formula & symmetry & system & theory & remark & result & observed \\
\hline
YIn$_{2}$GaN$_{4}$(010) surface & Cm, monoclinic & 3.6 Å film & HSE06@PBE & - & electron affinity 2.5 eV & - \\
Co9S8 & I4/mmm & O substituting for S (5-fold site), 1 in 16 & DFT (PBEsol) & - & energy of substitution 1.0 eV & - \\
RuO2 & P42/mnm & Sn substituting for Ru, 1 in 8 & DFT (r2SCAN) & doubtful: it includes the strain energy of another functional's geometry & energy of substitution -1.3 eV & - \\
Ca$_{3}$NbO$_{4}$ & Pm$\bar{3}$m, cubic & - & DFT (PBEsol) & doubtful & density of states N(E) averaged over approximately E$_{F}$ ± 0.4 eV 0.381 states/eV per atom & - \\
Ge$_{3}$Si$_{3}$N$_{8}$ & Imm2, orthorhombic & neutral vacant N site (Va$_\text{N}$) (site 1 of 4), 28-atom cell, from the pure elements & PET-OMat-S (machine-learned potential) & - & E$_{f}$ 3.1 eV & - \\
Sr2TiTaO6 & P4/mmm & - & DFT (PBE) & - & density of states N(E) averaged over approximately E$_{F}$ ± 0.4 eV 0.216 states/eV per atom & - \\
HfTa2MoW2C6 & Pm & - & DFT (LDA) & - & calculated energy band gap 0.0 eV & - \\
rhombohedral sodium niobate(11$\bar{2}$0) surface & R3c, rhombohedral & 5.5 Å film & PBE0@PBE & - & ionization potential 7.4 eV & - \\
NbRu2Al & Fm-3m & (110) surface, 4.4 Å film & DFT (PBE) & - & density of states N(E) averaged over approximately E$_{F}$ ± 0.2 eV 0.841 states/eV per atom & - \\
hafnium oxide(100) surface & P4$_{2}$/nmc, tetragonal & 7.1 Å film & DFT (r2SCAN) & - & calculated energy band gap 4.3 eV & bulk HfO2 (monoclinic, P21/c): band gap = 5.7 eV \\
Nb$_{3}$CN$_{2}$ & R32, rhombohedral & neutral vacant C site (Va$_\text{C}$), 24-atom cell & DFT (PBE) & - & density of states N(E) averaged over approximately E$_{F}$ ± 0.4 eV 0.314 states/eV per atom & - \\
IrNiGe2 & Pmn21 & (100) surface, 5.4 Å film & DFT (PBE) & - & average distance from each atom to its closest neighbor 2.405 Å; extent of the slab's atomic coordinates along the surface normal 3.579 Å; separation of the closest pair of atoms 2.365 Å & - \\
Hf$_{3}$NbN$_{4}$(100) surface & C2/m, monoclinic & 5.2 Å film & DFT (r2SCAN) & doubtful: it includes the strain energy of another functional's geometry & E$_{surf}$ 3.1 J/m2 & - \\
Cd$_{3}$ZnS$_{4}$ & P$\bar{4}$3m, cubic & neutral vacant Cd site (Va$_\text{Cd}$), 32-atom cell, from the pure elements & MACE-MPA-0 (machine-learned potential) & - & E$_{f}$ 2.5 eV & - \\
CuPt-ordered Ga2PAs & R3m & (11-20) surface, 8.0 Å film & DFT (LDA) & - & ionization potential 5.2 eV & - \\
TiNbSi4 & Amm2 & (010) surface, 5.3 Å film & DFT (PBEsol) & - & E$_{surf}$ 2.2 J/m2 & - \\